Calculated properties

According to DFT (r2SCAN), MgCuAl (Imma, orthorhombic) has a V/N of 16 Å³/atom.

At the DFT-LDA level, Cs2KAl3Bi3H3 (R3) shows a V/N of 27 Å³/atom.